First-principles data

Formula & Space group & Functional & AFQMC atomization energy per atom [eV atom⁻¹] & Ratio of the correlation contribution to the total cohesive energy [%] & experimental value \\
\hline
Mg2Si2SbP3 & C2 & AFQMC on cohesion (with the RPA's size correction) & 3.63 & 45.1 & - \\
ZnBeGe2N4 & I-4 & AFQMC on cohesion (with the RPA's size correction) & 4.58 & 45.8 & - \\
ZnBaPF & P4/nmm & AFQMC on cohesion (with the RPA's size correction) & 3.94 & 35 & - \\
ZrMgN$_2$ & I4$_1$/amd & AFQMC on cohesion (with the RPA's size correction) & 5.918 & 40 & - \\
perovskite KZnF3 & Pm-3m & AFQMC on cohesion (with the RPA's size correction) & 3.81 & 27 & - \\
Li$_3$N & P6/mmm & AFQMC on cohesion (with the RPA's size correction) & 2.90 & 48.6 & - \\
Sr2HCl2F & P4/nmm & AFQMC on cohesion (with the RPA's size correction) & 4.246 & 23 & - \\
CuBiOSe & P4/nmm & AFQMC on cohesion (with the RPA's size correction) & 3.585 & 65 & - \\
BaCuSF & P4/nmm & AFQMC on cohesion (with the RPA's size correction) & 4.608 & 34 & - \\
Ca(N3)2 & Fddd & AFQMC on cohesion (with the RPA's size correction) & 4.51 & 60 & - \\
ZnLiKS$_2$ & I-4m2 & AFQMC on cohesion (with the RPA's size correction) & 3.31 & 34 & - \\
RaBrCl & Pnma & AFQMC on cohesion (with the RPA's size correction) & 4.111 & 24 & - \\
InAlB$_2$O$_6$ & R-3 & AFQMC on cohesion (with the RPA's size correction) & 6.154 & 30 & - \\
Zn$_2$SrO$_3$ & Immm & AFQMC on cohesion (with the RPA's size correction) & 4.23 & 40 & - \\
villiaumite (NaF) & - & AFQMC on cohesion (with the RPA's size correction) & 4.014 & 28 & cohesive energy 761 kJ/mol, or 3.94 eV per atom (heats of formation) \\
GeSi$_2$O$_6$ & C2 & AFQMC on cohesion (with the RPA's size correction) & 5.973 & 32 & - \\
Cs$_2$SiO$_2$S & C2/m & AFQMC on cohesion (with the RPA's size correction) & 4.61 & 35 & - \\
Bi$_2$SrO$_6$ & P-31m & AFQMC on cohesion (with the RPA's size correction) & 4.04 & 61.1 & - \\
Sr2Bi2Se5 & P-3m1 & AFQMC on cohesion (with the RPA's size correction) & 3.634 & 49 & - \\
chalcopyrite AlAgTe$_2$ & - & AFQMC on cohesion (with the RPA's size correction) & 3.256 & 45 & - \\
ZrSiO4 & I41/amd & AFQMC on cohesion (with the RPA's size correction) & 7.12 & 30 & - \\
Cd$_2$AgF$_5$ & P3m1 & AFQMC on cohesion (with the RPA's size correction) & 3.16 & 32 & - \\
ScPb$_2$SbO$_6$ & Imm2 & AFQMC on cohesion (with the RPA's size correction) & 5.043 & 48 & - \\
Ga$_2$ZnGeN$_4$ & I-42m & AFQMC on cohesion (with the RPA's size correction) & 4.351 & 48 & - \\
AlNaP & C2/m & AFQMC on cohesion (with the RPA's size correction) & 3.29 & 41 & - \\
Rb4OBr2 & I4/mmm & AFQMC on cohesion (with the RPA's size correction) & 2.851 & 38 & - \\
CuBiOS & P4/nmm & AFQMC on cohesion (with the RPA's size correction) & 3.732 & 64 & - \\
orthorhombic KSCN & - & AFQMC on cohesion (with the RPA's size correction) & 4.60 & 39 & - \\
Au$_3$K$_2$RbSb$_2$ & R-3m & AFQMC on cohesion (with the RPA's size correction) & 2.82 & 57 & - \\
double perovskite MgBa$_2$TeO$_6$ & - & AFQMC on cohesion (with the RPA's size correction) & 5.01 & 44 & - \\
CuPN2 & I-42d & AFQMC on cohesion (with the RPA's size correction) & 4.49 & 54 & - \\
BeNaP & P6$_3$/mmc & AFQMC on cohesion (with the RPA's size correction) & 3.28 & 35 & - \\